r2SCAN predicts that an O atom (bonded to 1 In and 3 Zn; 3.88 Å from the defect) at an O vacancy (charge 0; the missing O was bonded to 1 In, 1 Ga and 1 Zn; nearest metals In at 1.6 Å, Ga at 1.6 Å, Zn at 2.7 Å, Zn at 3.1 Å and Ga at 3.4 Å) in amorphous InGaZnO4 (remark: not checked against measurements; a learned potential made the glass; with the core hole its sign may differ) has an initial-state O 1s binding-energy shift (relative to its element's mean in the defect-free film) of 0.48 eV and an initial-state O 1s binding-energy shift (relative to the same atom without the defect) of 0.26 eV.